r²SCAN gives missing O atom near the interface of amorphous SiO2 with amorphous InGaZnO4, atomistic model 2 (3.4 Å into the amorphous InGaZnO4 from interface 2, total charge +2, reaction: H in the O vacancy + H on a nearby anion → the vacancy + H2) (remark: one path at one site in one model; the end is hardly a minimum; the products have a lower arrangement; only H's modes are counted, with one too many at the saddle; not checked against measurements) a ZPE(TS) − ZPE(initial state), H isotope of -0.105 eV, a zero-point vibrational energy (ZPVE) correction to the forward barrier height, deuterium case of -0.074 eV, a change in reverse barrier height due to zero-point energy, H case of 0.000 eV, a zero-point vibrational energy correction to the reverse activation barrier, deuterium isotope of 0.000 eV, a ΔZPE of reaction for H of -0.105 eV and a difference in zero-point energy between products and reactants, with deuterium of -0.074 eV.